Formula	Symmetry	System	Theory	Remark	Result
BaSrHg2Sb2	P-3m1, trigonal	-	HSE	-	density of states N(E) averaged over approximately EF ± 0.2 eV 0.273 states/eV per atom
Li4Cu3	I4/mmm, tetragonal	-	HSE	-	density of states N(E) averaged over approximately EF ± 0.2 eV 0.313 states/eV per atom
Hf3Te2	I4/mmm, tetragonal	-	HSE06+D3(BJ)	-	density of states N(E) averaged over approximately EF ± 0.2 eV 0.303 states/eV per atom
Ca2Rh2Zn	Immm, orthorhombic	-	r²SCAN	-	density of states N(E) averaged over approximately EF ± 0.2 eV 0.503 states/eV per atom
CaNiSi2	Cmmm	-	HISS	-	density of states N(E) averaged over approximately EF ± 0.2 eV 0.255 states/eV per atom; GH 75.09 GPa; polycrystalline Young's modulus (Hill) 182.3 GPa; E − E(Cmcm) 11.85 meV/atom; Poisson's ratio νH in the Hill approximation 0.214; longitudinal wave speed cL in a polycrystal 7.269 km/s
MgCu2Ga	I-4m2, tetragonal	-	GGA-PBEsol	-	density of states N(E) averaged over approximately EF ± 0.2 eV 0.308 states/eV per atom; average Fermi velocity 8.659 10⁵ m/s
Ni2AlB2	Cmmm	-	WC	-	density of states N(E) averaged over approximately EF ± 0.2 eV 0.238 states/eV per atom
MoInO2	R-3m, rhombohedral	-	WC	-	density of states N(E) averaged over approximately EF ± 0.2 eV 0.457 states/eV per atom; average Fermi velocity 5.758 10⁵ m/s
dicobalt silicide (Co2Si)	P63/mmc, hexagonal	-	GGA-PBEsol	-	density of states N(E) averaged over approximately EF ± 0.2 eV 0.892 states/eV per atom
NiCo2Ge2	P4/mbm, tetragonal	20 GPa	GGA-PBEsol	-	density of states N(E) averaged over approximately EF ± 0.2 eV 0.622 states/eV per atom
Pd3InSn2	P4mm, tetragonal	-	SCAN+rVV10	-	density of states N(E) averaged over approximately EF ± 0.2 eV 0.248 states/eV per atom
Sr2AuGa	Amm2	-	HSE	-	density of states N(E) averaged over approximately EF ± 0.2 eV 0.673 states/eV per atom; average Fermi velocity 4.812 10⁵ m/s; GH 10.93 GPa; polycrystalline Young's modulus (Hill) 29.39 GPa; Poisson's ratio νH in the Hill approximation 0.344; longitudinal wave speed cL in a polycrystal 2.803 km/s
HfNiGa	P-62m, hexagonal	+3% uniaxial strain parallel to [0001]	WC	-	density of states N(E) averaged over approximately EF ± 0.2 eV 0.425 states/eV per atom
MnRu5Ga4	P4/mmm, tetragonal	using the MnCo5Ga4 cell parameters	r²SCAN	-	density of states N(E) averaged over approximately EF ± 0.2 eV 0.561 states/eV per atom; spin polarisation near the Fermi level 17.29 %; GH 175.4 GPa; polycrystalline Young's modulus (Hill) 461.2 GPa; stiffness matrix element C11 567.0 GPa; stiffness matrix element C12 333.4 GPa
SmZn2Ge2	I4/mmm, tetragonal	-	TM	-	density of states N(E) averaged over approximately EF ± 0.2 eV 1.362 states/eV per atom; spin polarisation near the Fermi level 68.80 %; highest spin magnetic moment among all atomic sites 5.407 Bohr magnetons
PdPtSi2	P4mm, tetragonal	+1% [100] uniaxial strain, lateral dimensions fixed	revTPSS	-	density of states N(E) averaged over approximately EF ± 0.2 eV 0.210 states/eV per atom; average Fermi velocity 6.898 10⁵ m/s
CoReAs2	P63/mmc	-	WC	-	density of states N(E) averaged over approximately EF ± 0.2 eV 0.658 states/eV per atom
CaNiO3	Pm-3m	-	HSE	doubtful	density of states N(E) averaged over approximately EF ± 0.2 eV 0.335 states/eV per atom; GH 57.16 GPa; polycrystalline Young's modulus (Hill) 152.8 GPa; stiffness matrix element C11 226.0 GPa; stiffness matrix element C12 120.3 GPa; stiffness matrix element C44 60.23 GPa
V3Mo2Cr4	P-3m1	-	EV93	-	density of states N(E) averaged over approximately EF ± 0.2 eV 0.555 states/eV per atom
NdPt2Zn3	P6/mmm, hexagonal	-	r²SCAN	doubtful	density of states N(E) averaged over approximately EF ± 0.2 eV 0.858 states/eV per atom; spin polarisation near the Fermi level 50.27 %
Zr2Nb2CN	P3m1	-	WC	-	density of states N(E) averaged over approximately EF ± 0.2 eV 0.684 states/eV per atom
B2 nickel monoaluminide	Pm-3m, cubic	-	r²SCAN	-	density of states N(E) averaged over approximately EF ± 0.2 eV 0.399 states/eV per atom; average Fermi velocity 7.578 10⁵ m/s
Ba2Au6In	Fm-3m, cubic	-	DFT-LDA	doubtful	density of states N(E) averaged over approximately EF ± 0.2 eV 0.269 states/eV per atom
Ti3Si	Pm-3n, cubic	using the V3Si cell parameters	PBEsol+SOC	-	density of states N(E) averaged over approximately EF ± 0.2 eV 1.102 states/eV per atom